[HISS] a Si dangling bond (backed by two Si and one Ge) with N in place of the Si near the interface of HfO2/SiO2 on Si0.75Ge0.25(001) strained to Si, 0.5 Å into the Si0.75Ge0.25 from interface 1, the upper (001) face of Si0.75Ge0.25 against SiO2 (remark: one site in one model; not checked against measurements): passivation reaction energy (negative if exothermic) exchanging atoms with N2 molecules and Si (Fermi level at mid-gap of Si0.75Ge0.25) = 0.01 eV
[r²SCAN ΔSCF on r²SCAN+rVV10 geometries] TiN(111) slab capped by a complete O plane in place of the next N plane, with one O–H bond per three capping O atoms, F atom (bonded to B; accepting an H bond from O; one of 3 alike) of intact adsorbed BF3, surface coverage 1.08 nm⁻² (remark: its lab check passed, but had no case like this; an idealized termination): F 1s core-level binding energy (CLBE, Fermi-level reference, aligned to one measured peak) = 686.23 eV
[RPBE on rescaled r²SCAN geometries] MoSi2 (I4/mmm), freestanding [100]-oriented nanowire, 0.46 nm in diameter,, longitudinal transport at 300 K, one 4-atom Mo2Si2 unit per period (remark: not checked against measurements; functionals differ widely on its moments): ballistic conductance Gb = 3.00 G₀, area-normalized ballistic conductance = 1.37 ×10¹⁵ S/m², (G_bal/A)/(G_bal/A)_bulk = 12.3, σ/σ_bulk in the constant relaxation time approximation with τ = τ_bulk = 14.4
[rev-vdW-DF2] epitaxial Pt strained to the in-plane lattice of Ir(111) (remark: the same calculation in r2SCAN+rVV10 missed its lab check on wetting): energy cost per film atom of growing monolayer 1 from strain-free bulk metal (negative when wetting is favoured) = -0.36 eV, incremental formation energy per atom of layer 2 vs. unstrained bulk metal = -0.02 eV, incremental formation energy per atom of layer 3 vs. unstrained bulk metal = 0.06 eV, difference in surface energy between the 1 ML-covered and clean substrate, film atoms referenced to the bulk metal = -0.89 J/m², first-monolayer subsurface energy relative to the surface overlayer, per atom (negative if burial is favoured) = 0.59 eV